First-principles data

[r2SCAN+rVV10] WNi2Zn3 [P4/mmm, No. 123]: density of states within about 0.2 eV of the Fermi level = 0.420 states/eV per atom
[MS1] SrAu2In2 [P4/nmm]: density of states within about 0.2 eV of the Fermi level = 0.433 states/eV per atom
[PBEsol+U+SOC] MgLa2FeO6 [C2/m, No. 12], at 6 gigapascals: density of states within about 0.2 eV of the Fermi level = 0.507 states/eV per atom, largest spin moment on one atom = 1.645 μB, largest orbital moment on one atom, in size = 0.062 μB
[r2SCAN-L] TiAl2 [Cmmm, No. 65]: density of states within about 0.2 eV of the Fermi level = 0.430 states/eV per atom
[PBEsol] W3Au [Pm-3n], +0.8% uniaxial strain along [111] (remark: doubtful): density of states within about 0.2 eV of the Fermi level = 0.625 states/eV per atom
[HSE06] V3Fe2Pt [P3m1, No. 156], in the Mn3Fe2Pt lattice: density of states within about 0.2 eV of the Fermi level = 0.723 states/eV per atom
[PBEsol] Mn2CoSn [F-43m, No. 216], at 15 gigapascals: density of states within about 0.2 eV of the Fermi level = 0.965 states/eV per atom, mean Fermi velocity = 1.061 10⁵ m/s, spin polarisation near the Fermi level = 95.23 %, largest spin moment on one atom = 2.632 μB
[PBEsol] CoNi3PtGe [P3m1, No. 156]: density of states within about 0.2 eV of the Fermi level = 1.279 states/eV per atom, spin polarisation near the Fermi level = -53.62 %, largest spin moment on one atom = 0.765 μB
[r2SCAN+rVV10] MnNiSeS3 [Cm, No. 8]: density of states within about 0.2 eV of the Fermi level = 0.348 states/eV per atom, spin polarisation near the Fermi level = -39.70 %, largest spin moment on one atom = 2.982 μB
[LDA (VWN)] VNi2Ge [I4/mmm]: density of states within about 0.2 eV of the Fermi level = 1.186 states/eV per atom, mean Fermi velocity = 1.707 10⁵ m/s, spin polarisation near the Fermi level = 24.77 %, largest spin moment on one atom = 0.390 μB
[r2SCAN+D3(BJ)] CdI2-type zirconium ditelluride, applied [11-20]–[1-100] shear of +3.6%: density of states within about 0.2 eV of the Fermi level = 0.227 states/eV per atom, mean Fermi velocity = 4.016 10⁵ m/s, energy relative to the unstrained cell = 3.957 meV/atom, shear stress = 1.132 GPa
[r²SCAN] MgTi2C [R-3m, No. 166]: density of states within about 0.2 eV of the Fermi level = 0.523 states/eV per atom, mean Fermi velocity = 2.932 10⁵ m/s
[PBEsol] Ca2Pd2Al [Fdd2, No. 43]: density of states within about 0.2 eV of the Fermi level = 0.488 states/eV per atom
[rev-vdW-DF2] MgCu2ZnO4 [Pmm2]: density of states within about 0.2 eV of the Fermi level = 0.335 states/eV per atom, spin polarisation near the Fermi level = -9.23 %, largest spin moment on one atom = 0.307 μB
[LDA] mercuric oxide [R3m, No. 160], in the CdO lattice: density of states within about 0.2 eV of the Fermi level = 0.121 states/eV per atom
[PBEsol] BaSrAu3Al4As [Pmm2]: density of states within about 0.2 eV of the Fermi level = 0.492 states/eV per atom